Calculated properties

Calculations on a (100)-oriented surface of zirconium molybdenum telluride (ZrMoTe₈) in P422, tetragonal (19.4 Å film) with PBEsol yield a surface energy σ of 0.3 J m⁻². Calculations on MgHg2Te3 in I-4m2 with SevenNet-l3i5 (machine-learned potential) yield a bulk elastic modulus of 34 GPa. With rVV10, we obtain for a (110) film of Co2Pd (about 7 Å thick ({100} on the underlying cubic axes)) a density of states within about 0.2 eV of the Fermi energy of 1.087 states/eV per atom, an electron spin polarization in an energy window around EF of -70.40 % and a maximum local spin moment of 1.887 Bohr magnetons. Calculations on a (112̄0)-oriented surface of lead cadmium telluride (PbCdTe₂) in R3̄m, rhombohedral (6.6 Å film) with optB86b-vdW (remark: doubtful: it includes the strain energy of another functional's geometry) yield a surface energy σ of 0.5 J m⁻².